DFT results

Q: What does GGA-PBE give for a 2D sheet of PtSe2 (platinum diselenide)?
A: The IP is 5.7 eV.